At the LAK on r²SCAN geometries level, an O atom (bonded to 2 In and 2 Ga; 3.51 Å from the defect) at interstitial H (charge -1; as a hydroxyl; nearest metals Ga at 2.5 Å, In at 2.6 Å, Ga at 2.6 Å, In at 2.8 Å and Ga at 2.9 Å) in amorphous In-Ga-O with In:Ga = 1:2 (remark: such values missed their lab check; a learned potential made the glass; metals trap two of the electrons, and in HSE06 such forms are almost never as stable as charge +1; includes a lasting rearrangement of the glass) shows a C_Q(¹⁷O) of -3.54 MHz. At the HSE06 + Boltzmann transport with a constant mean free path level, orthorhombic perovskite SrNbO3 (r2SCAN structure, axes a < c < b) (remark: the same calculation in r2SCAN missed its lab check) shows a weak-field ordinary Hall coefficient at 295 K with the magnetic field along the a axis of -3.07 ×10⁻¹⁰ m³/C, a normal Hall coefficient at 295 K (low field along b, negative for n-type conduction) of -3.13 ×10⁻¹⁰ m³/C, an ordinary Hall resistivity per unit field ρ_H/B at 295 K for weak B along c (negative for electron-like conduction) of -3.04 ×10⁻¹⁰ m³/C and an ordinary R_H at 295 K (low-field limit, directional average, negative if electron-like) of -3.08 ×10⁻¹⁰ m³/C.